compound & case & functional & remark & result \\
\hline
β-Si$_3$N$_4$(0001) with surface densities of 6.0 nm⁻² for NH$_2$ and 6.0 nm⁻² for NH & band of the symmetric N-H stretch of weakly hydrogen-bonded NH2 bonded to Si (5 modes per cell) at the reacting site before the step N-H* + Hf(NEtMe)4 → N-Hf(NEtMe)3* + HNEtMe, 1.5 nm² supercell & DFT-PBEsol & not checked against measurements; rough, from few k-points & in-plane infrared intensity I$_x$ + I$_y$ per cell 1200 km/mol \\
Cl/W(110) at a coverage of 10.6 atoms/nm² & recoil ejection of Cl from the surface, single recoil event of 3.765 eV, outermost Cl knocked outward at 0° to the surface normal, 1 Cl-W bond to the substrate, 0.85 nm² supercell at 0 K & r2SCAN molecular dynamics & the fragment may still share charge with the slab where its flight was stopped & increase in potential energy at t = 13.37 fs 0.72 eV; increase in potential energy at t = 25.01 fs 1.40 eV; increase in potential energy at t = 41.28 fs 2.04 eV; increase in potential energy at t = 57.19 fs 2.41 eV; increase in potential energy at t = 79.39 fs 2.68 eV; increase in potential energy at t = 104.7 fs 2.82 eV \\
nickel disilicide (223) surface & fluorite structure, unreconstructed, terrace ending in a whole Si-Ni-Si layer, vicinal to (111), lowest-energy edge termination in PBEsol at midway chemical potentials, whose least coordinated atom is Si with 5 neighbours, stoichiometric & r2SCAN+rVV10 on rescaled PBEsol geometries & not checked against measurements & work function Φ 4.9 eV \\
yttrium aluminum garnet (YAG) & Y-site P (P$_{Y}$) & DD-RSH-CAM & - & distance between P and its nearest neighbor O in the +2 charge state 1.51 Å; P displacement from the ideal lattice site, charge state +2 1.11 Å; distance between P and its nearest neighbor O in the 0 charge state 1.64 Å; P displacement from the ideal lattice site, charge state 0 0.88 Å \\
CHCC adsorbed on Mo(110) & - & rev-vdW-DF2 & - & net Bader charge of the adsorbate -1.76 e; ΔWF on adsorption, 1.12 nm² per adsorbate -0.09 eV; highest harmonic wavenumber of the adsorbate 2984 cm^-1 \\
low quartz (silica) & C–C complex (C$_{O}$–C$_{O}$), charge +1, spin 1/2, about C1 symmetry, nucleus: O with 2 Si at 1.57 to 1.64 Å, 2.98 Å from the atom with the most spin & r2SCAN on HSE06 geometries & this charge is never the stable one; in a test radical the isotropic part was over 25% off the all-electron value & ¹⁷O isotropic hyperfine coupling constant -7.14 MHz; anisotropic ¹⁷O hyperfine coupling constant b (A∥ = a + 2b) -6.55 MHz \\
Hf(0001) substrate with a pseudomorphic V coating & - & rev-vdW-DF2 & the same calculation in r2SCAN+rVV10 missed its lab check on wetting & energy per atom to add ML 1, referenced to strain-free bulk metal (negative if wetting) 0.88 eV; formation energy per atom of monolayer 2 relative to the unstrained bulk metal 0.29 eV; formation energy per atom of monolayer 3 relative to the unstrained bulk metal 0.52 eV; change in surface free energy from the first ML at 0 K, with the metal chemical potential set to the bulk metal 1.61 J m-2; energy per atom for the first ML to go subsurface, under the outermost substrate layer -0.19 eV \\
hydroxylated monoclinic HfO2(-111), with 2.3 terminal OH and 2.3 bridging OH per nm² & C atom (in C12H14Hf; bonded to 3 H and C; 2.4 Å above the adsorbate-free surface's top heavy atom) of the adsorbed product of the step O-H* + O-Hf(MeCp)2(OMe)* → (O)2Hf(MeCp)2* + MeOH (earlier: Hf(MeCp)2Me(OMe) binds at O-H and loses Me as CH4), coverage 0.76 per nm² & HSE06 ΔSCF on r2SCAN+rVV10 geometries & not checked against measurements; the product may have lower forms & core-level C 1s binding-energy shift (relative to C bonded to 3 H and C in gaseous Hf(MeCp)2Me(OMe)) -0.25 eV \\